SiO₂(101) surface (α-cristobalite) bearing 4.9 OH/nm² as single silanols, reaction O-AlEt2* + OH → O-AlEt(OH)* + Et (ligand's substitution by a radical; following O-H* + AlEt3 → O-AlEt2* + C2H6; the grafted Al is bonded to one O and one OH of the surface), 1.63 nm² cell | r2SCAN+rVV10 (remark: not checked against measurements; the surface has already gained unpaired spins) | activation barrier (from the adsorbed state): 0.06 eV
a-HfO₂ surface with an areal OH density of 6.7 × 10¹⁴ cm⁻², reaction O-AlMeCl* + H2O → O-AlCl(OH)* + CH4 (co-reactant's ligand exchange; following O-H* + AlMe2Cl → O-AlMeCl* + CH4; the grafted Al is bonded to one O and one OH of the surface), 1.19 nm² cell | RPBE//r2SCAN+rVV10 (remark: r2SCAN+rVV10 missed its lab check on barriers; one patch of a glass that a learned potential made; the barrier may be largely the molecule's release from another site) | activation barrier (from the adsorbed state): 1.11 eV | transition-state energy (relative to the separated reactants): 0.97 eV | reverse barrier (from the adsorbed products): 2.09 eV
hydroxylated α-Al₂O₃(0001) surface (15.3 bridging OH/nm²), etch step *Al + *OH + HF(g) + H2O(g) → *Al-F + H2O(g) + H2O(g) (HF turning OH into H2O, with H2O as the proton's relay), 1.37 nm² cell | rev-vdW-DF2//r2SCAN+rVV10 (remark: not checked against measurements; a lower path may exist; a surface atom is also pulled from its site) | activation barrier (from the adsorbed state): 1.58 eV | transition-state energy (relative to the separated reactants): 0.29 eV | reverse barrier (from the adsorbed products): 0.42 eV
Ge(111) surface with every top-layer Ge atom singly H-terminated, reaction Ge-H* + Si2Cl6 → Ge-Si(SiCl3)Cl2* + HCl (ligand exchange on a hydrogen-ended surface; SiCl3 = trichlorosilyl), 1.25 nm² cell | HSE06-D3(BJ)//r2SCAN+rVV10 (remark: not checked against measurements) | activation barrier (from the adsorbed state): 2.08 eV | transition-state energy (relative to the separated reactants): 1.51 eV | reverse barrier (from the adsorbed products): 1.75 eV | overall barrier (largest rise from any state to a later one, desorption included): 2.08 eV
otherwise clean silicon(001) with the 2×1 reconstruction, reaction Br* + H* → HBr(g) (recombinative desorption) at facing atoms of two dimer rows (Si-Br and Ge-H), 2.36 nm² cell | r2SCAN+rVV10 (remark: this method missed its lab check on barriers; a state with two lone dangling bonds may have a lower, spin-polarized form; no saddle was found) | activation barrier: 2.37 eV
otherwise clean (101̄0)-oriented InN surface, reaction SiH3* + H* → SiH2* + H2(g) (elimination from an adsorbed fragment; the group's H leaves with the other site's H) at two bonded surface atoms (In-H and N-SiH3), 1.61 nm² cell | HSE06-D3(BJ)//r2SCAN+rVV10 (remark: not checked against measurements; no saddle was found) | activation barrier: 2.24 eV
hydroxylated wurtzite ZnO(10-10), with 3.0 terminal OH, 3.0 bridging OH and 3.0 H2O per nm², reaction O-H* + WF6 → O-WF5* + HF (first ligand exchange), 1.34 nm² cell | r2SCAN+rVV10 (remark: this method missed its lab check on barriers; other bonds change too) | activation barrier (from the adsorbed state): 1.17 eV | transition-state energy (relative to the separated reactants): -0.70 eV | reverse barrier (from the adsorbed products): 0.65 eV | overall barrier (largest rise from any state to a later one, desorption included): 1.24 eV
H-terminated Si(100)-(2×1) (one H per dimer atom), etch step H2O2(g) → H2O (near the surface, with no covalent bond to it) + O (on the site's neighbour Si and a further Si), with the surface's Si-Si parted (the first reaction of H2O2 near the C-Si back bond of (*Si)2(*SiH)CH; C in place of the reacting Si atom), 1.18 nm² cell | rev-vdW-DF2//r2SCAN+rVV10 (remark: r2SCAN+rVV10 missed its lab check on barriers; another bond may react more easily) | activation barrier (from the adsorbed state): 0.41 eV | transition-state energy (relative to the separated reactants): 0.04 eV | reverse barrier: 5.29 eV | overall barrier (largest rise from any state to a later one): 0.41 eV
CaMgSi₂O₆ glass, reaction Si-O + HF → Si-F + H-O of one molecule with one Si-O bond, at the bond with the lowest transition state found | r2SCAN on r2SCAN+rVV10 geometries (remark: barely checked against measurements; a learned potential made the glass; probably about 0.2 eV too low, to judge by coupled cluster on molecules; the search is unsure in glasses with a metal; the molecule may have easier ways to react; the attacked bond doesn't fully break; includes the molecule's move from another atom, where it may react more easily) | activation barrier (from the molecule's lowest state beside the bond): 0.10 eV
otherwise clean (110)-oriented InP surface, reaction CH3* + H* → CH4(g) (recombinative desorption) at two top atoms that face each other across a trough (In-CH3 and P-H), 1.47 nm² cell | rev-vdW-DF2//r2SCAN+rVV10 (remark: r2SCAN+rVV10 missed its lab check on barriers) | activation barrier: 1.02 eV | reverse barrier (from the adsorbed products): 1.69 eV
4H-SiC(0001̄) with a monolayer of H (one on each outermost C atom), etch step (*Si)2CH2 + H(g) → (*Si)CH3 + *Si• (H• breaking the C-Si back bond, from the C side; once the site has reacted with 1 H2), 0.98 nm² cell | rev-vdW-DF2//r2SCAN+rVV10 (remark: r2SCAN+rVV10 missed its lab check on barriers; a lower path may exist; for an etchant aimed at that atom, though a free one may go elsewhere; on the hexagonally stacked one of this polytype's two terraces; semilocal DFT tends to lower or remove radicals' barriers) | activation barrier (from the adsorbed state): 0.21 eV | transition-state energy (relative to the separated reactants): 0.11 eV | reverse barrier: 1.87 eV | overall barrier (largest rise from any state to a later one): 0.21 eV
hydroxylated hexagonal La₂O₃(0001) surface with 10.0 OH/nm², reaction O-H* + O-Ti(NMe2)3* → (O)2Ti(NMe2)2* + HNMe2 (later ligand exchange; following O-H* + Ti(NMe2)4 → O-Ti(NMe2)3* + HNMe2; the grafted Ti is bonded to one O and one OH of the surface), 1.20 nm² cell | RPBE//r2SCAN+rVV10 (remark: r2SCAN+rVV10 missed its lab check on barriers) | activation barrier: 0.18 eV | reverse barrier (from the adsorbed products): 0.23 eV
β-Si₃N₄(0001) with surface group densities of 6.0 nm⁻² for NH₂ and 6.0 nm⁻² for NH, etch step (*N)2(*NH)SiH + HF(g) → (*N)2(*NH)SiF + H2(g) (HF replacing H), 1.50 nm² cell | r2SCAN+rVV10 (remark: this method missed its lab check on barriers) | activation barrier (from the adsorbed state): 1.80 eV
otherwise clean (110)-oriented GaAs surface, reaction CH3* + H* → CH4(g) (recombinative desorption) at two bonded surface atoms (In-CH3 and As-H), 1.35 nm² cell | ωB97M-V//r2SCAN+rVV10 (remark: r2SCAN+rVV10 missed its lab check on barriers; a higher saddle may lie on the way) | activation barrier: 1.85 eV | reverse barrier (from the adsorbed products): 2.39 eV
amorphous ZnSnO3, reaction Zn-O + H2O → Zn-OH + H-O of one molecule with one Zn-O bond, at one 1.99 Å bond picked as typical, with the attacked Zn bonded to 4 O, and the leaving O to 4 Zn at angles of 90°, 109° and 113° to the bond | r2SCAN+rVV10 (remark: barely checked against measurements; a learned potential made the glass; other bonds change too; probably about 0.2 eV too low, to judge by coupled cluster on molecules; the search is unsure in glasses with a metal; includes the molecule's move from another atom, where it may react more easily) | activation barrier (from the molecule's lowest state beside the bond): 2.02 eV
pristine GaP(110) surface, etch step CHF3(g) → CHF2 (on 1 P) + F (on 1 Ga) (CHF3 breaking its C-F bond), 1.25 nm² cell | HSE06-D3(BJ)//r2SCAN+rVV10 (remark: not checked against measurements) | activation barrier (from the adsorbed state): 1.45 eV | transition-state energy (relative to the separated reactants): 1.17 eV | reverse barrier: 2.04 eV | overall barrier (largest rise from any state to a later one): 1.45 eV